First-principles data

formula	symmetry	functional	computed energy gap [eV]
KCdGeAs2	P-1	G0W0 with spin-orbit coupling	1.46